With PBEsol on HSE06 geometries, we obtain for the V_Ga defect in zinc-blende GaAs (F-43m) (charge 0, spin 3/2, about C3v symmetry, nucleus: As with 4 Ga at 2.45 to 2.47 Å, 7.96 Å from the atom with the most spin, mean of 3 alike) (remark: not a gapped ground state in this method; the isotropic part lacks core polarization; in a test radical the isotropic part was over 25% off the all-electron value) an isotropic hyperfine coupling to arsenic-75 of 7.42 MHz and a ⁷⁵As anisotropic hyperfine constant b (A∥ = a + 2b) of 4.51 MHz.